Simulation summary

crystal  space group  case  method  remark  result
1T-HfS$_{2}$  -  (0001)-oriented surface, outermost layer S, subsurface Hf  r2SCAN+rVV10  -  cleavage energy 19.5 meV/Å²; tensile surface stress averaged over directions -0.1 N/m
Ag2Bi2Al2S3Cl8  P-62c  (0001) surface, ending in Cl over Al  r2SCAN+rVV10  -  cleavage energy 18.0 meV/Å²; tensile surface stress averaged over directions 0.0 N/m
Sb2SeS2  R-3m  (0001) surface, ending in S over Sb  r2SCAN+rVV10  -  cleavage energy 18.9 meV/Å²; tensile surface stress averaged over directions 0.2 N/m
Mn$_{2}$CrSe$_{6}$  C2/m  (20-1)-oriented surface, outermost layer 3 Se, subsurface Mn$_{2}$Cr  r2SCAN+rVV10  -  cleavage energy 22.5 meV/Å²; tensile surface stress averaged over directions 0.5 N/m
NiC$_{6}$N$_{2}$H$_{4}$Br$_{2}$  Pmc2$_{1}$  (010)-oriented surface, outermost layer H (out of HBr), subsurface C (out of 3 C), H, H, 2 C (out of 3 C), Br (out of HBr) and CN  r2SCAN+rVV10  -  cleavage energy 21.9 meV/Å²; empty surface states below conduction bottom 0.57 eV; tensile surface stress averaged over directions -0.1 N/m
beta-CuI  P-3m1  (0001)-oriented surface, outermost layer I, subsurface Cu  r2SCAN+rVV10  -  cleavage energy 17.2 meV/Å²; tensile surface stress averaged over directions 0.0 N/m
Hf2AsSe2  R-3m  (0001) surface, ending in Se over Hf  r2SCAN+rVV10  -  cleavage energy 21.9 meV/Å²; tensile surface stress averaged over directions 0.0 N/m
C10H13O11Pr  P-1  (010) surface, ending in 2 H (out of H3O) over HO (out of H3O) and CH3  r2SCAN+rVV10  4f levels left out  cleavage energy 25.6 meV/Å²; tensile surface stress averaged over directions -0.1 N/m
GeS2  P42/nmc  (001) surface, ending in S over Ge  r2SCAN+rVV10  -  cleavage energy 19.4 meV/Å²; tensile surface stress averaged over directions 0.1 N/m
Mn2TaS6  C2/m  (10-1) surface, ending in 2 S over 4 S  r2SCAN+rVV10  -  cleavage energy 20.4 meV/Å²; tensile surface stress averaged over directions 0.1 N/m
HfSe$_{3}$  P2$_{1}$/m  (001)-oriented surface, outermost layer 2 Se, subsurface Hf  r2SCAN+rVV10  -  cleavage energy 21.3 meV/Å²; tensile surface stress averaged over directions 0.0 N/m
CuSiO$_{3}$  Pmma  (001)-oriented surface, outermost layer O (out of SiO), subsurface Si (out of SiO) and 2 O  r2SCAN+rVV10  -  cleavage energy 39.2 meV/Å²; filled surface states above valence top 0.15 eV; tensile surface stress averaged over directions 0.1 N/m
Ti$_{3}$VTe$_{8}$  R-3m  (0001)-oriented surface, outermost layer 4 Te, subsurface Ti$_{3}$V  r2SCAN+rVV10  -  cleavage energy 21.0 meV/Å²; tensile surface stress averaged over directions 0.0 N/m
MoSeS  P-3m1  (0001)-oriented surface, outermost layer Se, subsurface Mo  r2SCAN+rVV10  -  cleavage energy 22.3 meV/Å²; tensile surface stress averaged over directions 0.1 N/m
Nb$_{2}$SiSe$_{4}$  P2$_{1}$/c  (001)-oriented surface, outermost layer 2 Se, subsurface Nb$_{2}$Si  r2SCAN+rVV10  -  cleavage energy 21.6 meV/Å²; tensile surface stress averaged over directions 0.1 N/m
WSeS  P-3m1  (0001)-oriented surface, outermost layer S, subsurface W  r2SCAN+rVV10  -  cleavage energy 24.2 meV/Å²; tensile surface stress averaged over directions 0.0 N/m